We ran r²SCAN on neutral antisite magnesium on the silver sublattice (8-fold site) in Mg-Ag-Al compound Mg3Ag4Al (R-3m) (32-atom simulation cell) and found that its mean outward shift of the defect site's first shell of neighbours is 0.083 Å and its largest shift of a host atom is 0.091 Å. When an arsenic substitutional on sulfur (next to 1 Hg and 3 Zn) in Hg1 S2 Te1 Zn2 (P3m1) (1 in every 8 substituted) is calculated with HSE, the theoretical widest gap near the Fermi level is 0.949 eV and the theoretical gap between filled and empty levels is 0.000 eV. When a neutral vacant lithium site in LiPdH (lithium palladium hydride) (P4/mmm) (48 atoms per supercell, pure elements as reference) is calculated with BEEF-vdW (remark: doubtful: it includes the strain energy of another functional's geometry), the formation energy is 0.82 eV. When a neutral O vacancy in Pd6BiO8 (Fm-3m) (30-atom cell, from the pure elements) is calculated with MACE-MPA-0 (machine-learned potential), the formation energy is 3.06 eV.